First-principles data

Formula & Symmetry & Functional & Work function [eV] \\
\hline
Ba$_{3}$TiTe$_{5}$(010) surface & Imm2, orthorhombic & r2SCAN+rVV10 & 2.5 \\
Heusler ScAg$_{2}$In(111) surface & - & r2SCAN+rVV10 & 4.6 \\